{"compound": "InScN2", "space_group": "P3m1, #156", "system": "+1% axial strain in the [1-100] direction", "method": "DFT (PBEsol)", "energy relative to the unstrained structure [meV atom⁻¹]": 0.596, "axial stress under uniaxial loading (tensile positive) [GPa]": 1.344}
{"compound": "W2TeO9", "space_group": "P4/mmm, #123", "system": "ε_biax = -1% in the (001) plane", "method": "DFT (PBEsol)", "energy relative to the unstrained structure [meV atom⁻¹]": 5.919, "mean biaxial stress (tension positive) [GPa]": -6.741}
{"compound": "WMoAl10", "space_group": "P312", "system": "+2.25% shear strain between [11-20] and [1-100]", "method": "EAM (force field)", "energy relative to the unstrained structure [meV atom⁻¹]": 0.617, "τ_shear [GPa]": 0.529}
{"compound": "Hf2ZrTiSi4", "space_group": "Pm", "system": "-1.6% biaxial strain in the (010) plane", "method": "PET-OMAD-S (machine-learned potential)", "energy relative to the unstrained structure [meV atom⁻¹]": 7.243, "mean biaxial stress (tension positive) [GPa]": -4.471}
{"compound": "As", "system": "freestanding sheet, both in-plane lattice constants changed by -2%", "method": "DFT (PBEsol)", "remark": "doubtful", "energy relative to the unstrained structure [meV atom⁻¹]": 9.370}
{"compound": "Cd2Zn6S7Se", "space_group": "P3m1, #156", "system": "ε_biax = +0.8% in the (0001) plane", "method": "Stillinger-Weber (force field)", "energy relative to the unstrained structure [meV atom⁻¹]": 1.225, "mean biaxial stress (tension positive) [GPa]": 1.149}
{"compound": "WMo2Si6", "space_group": "C222", "system": "+1.5% biaxial strain in the (010) plane", "method": "DFT (PBEsol)", "energy relative to the unstrained structure [meV atom⁻¹]": 9.308, "mean biaxial stress (tension positive) [GPa]": 7.434}
{"compound": "Ga3B3N5As", "space_group": "Cm, #8", "system": "+2.4% [100] uniaxial strain, lateral dimensions fixed", "method": "DFT (PBEsol)", "energy relative to the unstrained structure [meV atom⁻¹]": 3.258, "axial stress under uniaxial loading (tensile positive) [GPa]": 4.415}
{"compound": "Mg5Cd3S8", "space_group": "P-4", "system": "+1% uniaxial strain along [100], other dimensions held", "method": "DFT (PBEsol)", "energy relative to the unstrained structure [meV atom⁻¹]": 0.406, "axial stress under uniaxial loading (tensile positive) [GPa]": 0.720}
{"compound": "Al2PSb", "space_group": "R3m, #160", "system": "shear strain of +3.6% between the [1-100] and [11-20] directions", "method": "DFT (PBE)", "energy relative to the unstrained structure [meV atom⁻¹]": 3.929, "τ_shear [GPa]": 1.383}
{"compound": "Ga2TeSe", "system": "sheet, +2% uniaxial strain in its plane, at right angles to a shortest lattice vector", "method": "DFT-LDA", "energy relative to the unstrained structure [meV atom⁻¹]": 2.654, "uniaxial stress (tension positive) [N/m]": 1.273}
{"compound": "Ga2B3P5", "space_group": "Imm2, #44", "system": "+1.2% axial strain in the [001] direction", "method": "DFT (PBEsol)", "energy relative to the unstrained structure [meV atom⁻¹]": 1.325, "axial stress under uniaxial loading (tensile positive) [GPa]": 2.441}